Within the RPA on the spins' coupling (on r2SCAN+U's orbitals), MnC4N4H20Te2 (space group P-1) (remark: too small to rank the orders) is found to have a lead of parallel spins by the RPA of -1 meV per magnetic atom.
CdNi2TeO6 (space group R3, rhombohedral) was studied in the RPA on the spins' coupling (on r2SCAN+U's orbitals), where its lead of parallel spins by the RPA equals -29 meV per magnetic atom.
Within the RPA on the spins' coupling (on r2SCAN+U's orbitals), MnSiF6 (space group R-3) (remark: too small to rank the orders) is found to have a lead of parallel spins by the RPA of 0.0 meV per magnetic atom.
Li4Al3Cr3Sb2O16 (space group Cm, monoclinic) was studied in the RPA on the spins' coupling (on r2SCAN+U's orbitals), where its lead of parallel spins by the RPA equals -18 meV per magnetic atom.
CoO2 (space group C2/m) was studied in the RPA on the spins' coupling (on r2SCAN+U's orbitals), where its lead of parallel spins by the RPA equals -68 meV per magnetic atom.
Li5Fe7O12 (space group P2/m, monoclinic) was studied in the RPA on the spins' coupling (on r2SCAN+U's orbitals), where its lead of parallel spins by the RPA equals -18 meV per magnetic atom.
calcite-type iron borate (space group R-3c, rhombohedral) was studied in the RPA on the spins' coupling (on r2SCAN+U's orbitals), where its lead of parallel spins by the RPA equals -90 meV per magnetic atom and its coupling across one anion by the RPA equals -15.0 meV.
Within the RPA on the spins' coupling (on r2SCAN+U's orbitals), Li4Fe3GaO8 (space group R-3m) (remark: too small to rank the orders) is found to have a lead of parallel spins by the RPA of -2 meV per magnetic atom.
Within the RPA on the spins' coupling (on r2SCAN+U's orbitals), BaCoO2 (space group P3121, trigonal) is found to have a lead of parallel spins by the RPA of -68 meV per magnetic atom and a coupling across one anion by the RPA of -16.9 meV.
inverse spinel cobalt ferrite (space group Imma, orthorhombic) was studied in the RPA on the spins' coupling (on r2SCAN+U's orbitals), where its lead of parallel spins by the RPA equals -204 meV per magnetic atom.
Within the RPA on the spins' coupling (on r2SCAN+U's orbitals), CuMg9O10 (space group C2/m, monoclinic) is found to have a lead of parallel spins by the RPA of 1 meV per magnetic atom.
Within the RPA on the spins' coupling (on r2SCAN+U's orbitals), CoC6O2N6H8 (space group C2/m, monoclinic) (remark: too small to rank the orders) is found to have a lead of parallel spins by the RPA of 0.0 meV per magnetic atom.
Within the RPA on the spins' coupling (on r2SCAN+U's orbitals), copper chromite (CuCr2O4) (space group I41/amd, tetragonal) is found to have a lead of parallel spins by the RPA of -66 meV per magnetic atom.
NaV2O4 (space group C2/c, monoclinic) was studied in the RPA on the spins' coupling (on r2SCAN+U's orbitals) (remark: too small to rank the orders), where its lead of parallel spins by the RPA equals 0.0 meV per magnetic atom.
HfVO4 (space group C2/m, monoclinic) was studied in the RPA on the spins' coupling (on r2SCAN+U's orbitals) (remark: too small to rank the orders), where its lead of parallel spins by the RPA equals 0.0 meV per magnetic atom.
KFeH4P4O14 (space group P-1, triclinic) was studied in the RPA on the spins' coupling (on r2SCAN+U's orbitals) (remark: too small to rank the orders), where its lead of parallel spins by the RPA equals -1 meV per magnetic atom.
manganese(II) arsenate (Mn3(AsO4)2) (space group P21/c, monoclinic) was studied in the RPA on the spins' coupling (on r2SCAN+U's orbitals), where its lead of parallel spins by the RPA equals -8 meV per magnetic atom.
NaCaFe2Si4O12 (space group P1) was studied in the RPA on the spins' coupling (on r2SCAN+U's orbitals) (remark: too small to rank the orders), where its lead of parallel spins by the RPA equals -1 meV per magnetic atom.
LuVO3 perovskite was studied in the RPA on the spins' coupling (on r2SCAN+U's orbitals) (remark: too small to rank the orders), where its lead of parallel spins by the RPA equals 2 meV per magnetic atom.
Ac2Co2O3Se2 (space group I4/mmm, tetragonal) was studied in the RPA on the spins' coupling (on r2SCAN+U's orbitals), where its lead of parallel spins by the RPA equals -43 meV per magnetic atom.
MgMnTe2 (space group P-4m2, tetragonal) was studied in the RPA on the spins' coupling (on r2SCAN+U's orbitals), where its lead of parallel spins by the RPA equals -27 meV per magnetic atom and its coupling across one anion by the RPA equals -6.8 meV.
La2Co2O3S2 (space group I4/mmm, tetragonal) was studied in the RPA on the spins' coupling (on r2SCAN+U's orbitals), where its lead of parallel spins by the RPA equals -49 meV per magnetic atom.
Bi4MnFe3O12 (space group P1) was studied in the RPA on the spins' coupling (on r2SCAN+U's orbitals), where its lead of parallel spins by the RPA equals -108 meV per magnetic atom.
Within the RPA on the spins' coupling (on r2SCAN+U's orbitals), ZnCoSi2O6 (space group C2/c, monoclinic) (remark: too small to rank the orders) is found to have a lead of parallel spins by the RPA of -1 meV per magnetic atom.
MnB2O4 (space group P21/c, monoclinic) was studied in the RPA on the spins' coupling (on r2SCAN+U's orbitals), where its lead of parallel spins by the RPA equals -6 meV per magnetic atom.
Na2ReBr6 (space group P21/c) was studied in the RPA on the spins' coupling (on r2SCAN+U's orbitals), where its lead of parallel spins by the RPA equals -7 meV per magnetic atom.
Within the RPA on the spins' coupling (on r2SCAN+U's orbitals), MnW(PO4)2 (space group P21/m, monoclinic) is found to have a lead of parallel spins by the RPA of -20 meV per magnetic atom and a coupling across one anion by the RPA of -5.0 meV.
MnGa2F6 (space group Pnma, orthorhombic) was studied in the RPA on the spins' coupling (on r2SCAN+U's orbitals) (remark: too small to rank the orders), where its lead of parallel spins by the RPA equals -2 meV per magnetic atom.
MgGaVO4 (space group Imma, orthorhombic) was studied in the RPA on the spins' coupling (on r2SCAN+U's orbitals) (remark: too small to rank the orders), where its lead of parallel spins by the RPA equals -2 meV per magnetic atom.
Na2CrF4 (space group P21/c) was studied in the RPA on the spins' coupling (on r2SCAN+U's orbitals) (remark: too small to rank the orders), where its lead of parallel spins by the RPA equals 0.0 meV per magnetic atom.
mercury chromite (HgCr2O4) (space group Fd-3m, cubic) was studied in the RPA on the spins' coupling (on r2SCAN+U's orbitals) (remark: too small to rank the orders), where its lead of parallel spins by the RPA equals 4 meV per magnetic atom.
K2CoO2 (space group P21/c) was studied in the RPA on the spins' coupling (on r2SCAN+U's orbitals), where its lead of parallel spins by the RPA equals -122 meV per magnetic atom.